Computed values

Experimentally, MgSe (zincblende, F-43m) has a band gap of 4.0 eV. Calculations on B4 magnesium selenide with QSGW with the vertex yield a smallest direct gap in vertex-corrected quasiparticle self-consistent GW of 4.69 eV and a vertex-corrected QSGW band gap of 4.69 eV.
With r²SCAN, we obtain for the (111) surface of FeBe3 (Pm-3m) a work function of 5.12 eV.
With r²SCAN, we obtain for the (101) surface of Mg2O(SO4) (C2/m) a surface energy γ of 0.65 J m⁻².
With r²SCAN, we obtain for YCu2P2 (P-3m1) a bulk modulus B_0 of 111 GPa.
With r²SCAN, we obtain for the (11-20) surface of Fe2Co3Al (P-3m1) a surface energy γ of 2.65 J m⁻².
Calculations on the (001) surface plane of Ta3Nb2B6 (Amm2, No. 38) with r²SCAN yield a surface energy γ of 3.67 J m⁻².
With r²SCAN, we obtain for Nd2Cu2Hg (Cmmm, No. 65) an enthalpy of formation of -0.34 eV/atom.
With the RPA on formation and cohesion (on r2SCAN's orbitals), we obtain for Ag2ZnSnS4 (I-42m) (remark: from white Sn) a formation energy E_f at the RPA level of -0.50 eV/atom.